Q: What does DFT (r2SCAN) give for ScRbO2 (R-3m, #166)?
A: The V_zz at the Rb nucleus is -16.9 ×10²¹ V/m², the asymmetry parameter η of the Rb EFG tensor is 0.00, the magnitude of the Rb quadrupole coupling constant is 54.7 MHz, the position of the highest-frequency peak in the rubidium NQR spectrum is 27.4 MHz, the V_zz at the Sc nucleus is 3.43 ×10²¹ V/m² and the asymmetry parameter η of the Sc EFG tensor is 0.00.

Q: What does DFT (r2SCAN) give for PbTl3K3O8 (R-3m, #166)?
A: The V_zz at the K nucleus is -3.52 ×10²¹ V/m², the asymmetry parameter η of the K EFG tensor is 0.56, the magnitude of the K quadrupole coupling constant is 5.14 MHz, the position of the highest-frequency peak in the potassium NQR spectrum is 2.70 MHz, the V_zz at the Tl nucleus is 14.8 ×10²¹ V/m² and the asymmetry parameter η of the Tl EFG tensor is 0.03.

Q: What does DFT (r2SCAN) give for AlZnSr (Pnma, #62)?
A: The V_zz at the Sr nucleus is 3.49 ×10²¹ V/m², the asymmetry parameter η of the Sr EFG tensor is 0.22, the magnitude of the Sr quadrupole coupling constant is 25.7 MHz, the position of the highest-frequency peak in the strontium NQR spectrum is 4.27 MHz, the V_zz at the Zn nucleus is 2.14 ×10²¹ V/m² and the asymmetry parameter η of the Zn EFG tensor is 0.66.

Q: What does DFT (r2SCAN) give for VPd6In (P4/mmm)?
A: The V_zz at the V nucleus is -1.87 ×10²¹ V/m², the asymmetry parameter η of the V EFG tensor is 0.00, the magnitude of the V quadrupole coupling constant is 2.35 MHz, the position of the highest-frequency peak in the vanadium NQR spectrum is 0.504 MHz, the V_zz at the In nucleus is 1.98 ×10²¹ V/m² and the asymmetry parameter η of the In EFG tensor is 0.00.

Task: estimate the DFT (r2SCAN) result for GaRh12B6 (Im-3, #204).
Answer: V_zz at the Rh nucleus -3.88 ×10²¹ V/m², asymmetry parameter η of the Rh EFG tensor 0.06, V_zz at the Ga nucleus 0.00 ×10²¹ V/m², V_zz at the B nucleus -0.42 ×10²¹ V/m², asymmetry parameter η of the B EFG tensor 0.87 and magnitude of the B quadrupole coupling constant 0.409 MHz

Task: estimate the r2SCAN+rVV10 result for Zn3TeSe2 (Cc, #9).
Answer: V_zz at the Te nucleus -2.36 ×10²¹ V/m² and asymmetry parameter η of the Te EFG tensor 0.36

Q: What does DFT (r2SCAN) give for Zn12Lu (I4/mmm, #139)?
A: The V_zz at the Lu nucleus is 1.30 ×10²¹ V/m², the asymmetry parameter η of the Lu EFG tensor is 0.00, the magnitude of the Lu quadrupole coupling constant is 110 MHz and the position of the highest-frequency peak in the lutetium NQR spectrum is 23.5 MHz.

Task: estimate the DFT (r2SCAN) result for Zn2BaRb3F9 (P-3m1, #164).
Answer: V_zz at the Ba nucleus -20.8 ×10²¹ V/m², asymmetry parameter η of the Ba EFG tensor 0.00, magnitude of the Ba quadrupole coupling constant 119 MHz, position of the highest-frequency peak in the barium NQR spectrum 59.4 MHz, V_zz at the Zn nucleus 0.52 ×10²¹ V/m² and asymmetry parameter η of the Zn EFG tensor 0.00

Task: estimate the r2SCAN+rVV10 result for YPSe2S2 (P-1, #2).
Answer: V_zz at the Y nucleus 2.49 ×10²¹ V/m², asymmetry parameter η of the Y EFG tensor 0.51, V_zz at the P nucleus -1.75 ×10²¹ V/m² and asymmetry parameter η of the P EFG tensor 0.40

Q: What does DFT (r2SCAN) give for SnAu4Ag2Ca (R-3m, #166)?
A: The V_zz at the Ca nucleus is 0.59 ×10²¹ V/m², the asymmetry parameter η of the Ca EFG tensor is 0.00, the magnitude of the Ca quadrupole coupling constant is 0.586 MHz, the position of the highest-frequency peak in the calcium NQR spectrum is 0.126 MHz, the V_zz at the Ag nucleus is -1.37 ×10²¹ V/m² and the asymmetry parameter η of the Ag EFG tensor is 0.00.

Task: estimate the DFT (r2SCAN) result for NiMo3B3 (Cmcm, #63).
Answer: V_zz at the Ni nucleus 2.37 ×10²¹ V/m², asymmetry parameter η of the Ni EFG tensor 0.98, magnitude of the Ni quadrupole coupling constant 9.27 MHz and position of the highest-frequency peak in the nickel NQR spectrum 5.33 MHz

Q: What does r2SCAN+rVV10 give for ordered RbI0.75Cl0.25 (Cmmm, #65)?
A: The V_zz at the Cl nucleus is 0.53 ×10²¹ V/m², the asymmetry parameter η of the Cl EFG tensor is 0.79, the magnitude of the Cl quadrupole coupling constant is 1.04 MHz and the position of the highest-frequency peak in the chlorine NQR spectrum is 0.573 MHz.